lattice diffusion of P in Cu was studied in RPBE (remark: the same calculation in r2SCAN missed its lab check), where its activation energy for diffusion (including any defect formation energy) equals 1.29 eV. Within rev-vdW-DF2, the band of the Ga-O stretch of OH bonded to two Ga (the higher in wavenumber of 2 such; one mode per cell) at the reacting site after the step O-GaMe2* + H2O → O-GaMe(OH)* + CH4 (earlier: GaMe3 binds at O-H and loses Me as CH4) on a-InGaZnO4 surface at a coverage of 6.9 OH/nm² (computational cell 1.2 nm² in area) (remark: such values missed their lab check in r2SCAN+rVV10; one small patch, and a learned potential made the glass; the product may have lower forms) is found to have a harmonic vibrational frequency of 478 cm^-1. The Al-C pair (Al_{Zr}–C_{O}) in monoclinic ZrO2 in P21/c (charge +1, on the O site with 3 Zr at 2.05 to 2.16 Å, atom: Zr with 6 O at 2.05 to 2.31 Å and 1 C at 2.39 Å, 2.2 Å from the defect) was studied in PBEsol ΔSCF on r2SCAN geometries (remark: such values missed their lab check, which had only other elements), where its Zr 3d XPS chemical shift relative to the defect-free host equals -0.49 eV. the gas-phase proton-transfer reaction MoBr4 + H2O2 → Mo(OOH)Br3 + HBr was studied in ωB97X-D3(BJ), where its entropy change of the reaction at 298 K and 1 bar equals -1.0 J/(mol K) and its vibrational zero-point term in Δ_rH equals -9.1 kJ/mol. initially bare GaN(10-10), after replacing 4.1 N per nm² by 3 Br each (0.99 nm² cell) was studied in r2SCAN+rVV10 (remark: a rebuilt layer, which a real surface needn't reach), where its change in vacuum level on surface modification, aligned to the potential in the slab interior equals 1.16 eV. H at an interstitial site in amorphous In-W oxide (In:W = 14:1 at. ratio) (sample #4, 156 atoms) was studied in HISS + transition-state theory with r2SCAN prefactors (remark: a learned potential made the glass; the activation energy is too high, to judge by measurements on In-Ga-Zn oxides), where its log₁₀ D_q (cm² s⁻¹), q = +1, at 100 °C equals -16.6, its log₁₀ D_q (cm² s⁻¹), q = +1, at 200 °C equals -13.6, its log₁₀ D_q (cm² s⁻¹), q = +1, at 300 °C equals -11.6 and its log₁₀ D_q (cm² s⁻¹), q = +1, at 400 °C equals -10.3. Within r2SCAN, a substitutional Ag impurity at the Ru site (Ag_{Ru}) in RuSi in Pm-3m (remark: not checked against measurements; may not be converged with the cell's size) is found to have a solution energy of Ag relative to bulk Ag and bulk Ru of 4.22 eV. The reaction PH3(g) → PH2* + H* (dissociative adsorption; PH2 goes to the In rest atom and H to the In adatom) at an adatom and the nearest rest atom (bare In and bare In) on InN (0001) surface, 2×2, In adatoms, otherwise adsorbate-free (slab model with a 1.30 nm² lateral cell) was studied in HSE06-D3(BJ)//r2SCAN+rVV10 (remark: r2SCAN+rVV10 missed its lab check on barriers; its electronic state is in doubt; the surface has already gained unpaired spins), where its activation barrier from the adsorbed state equals 0.79 eV.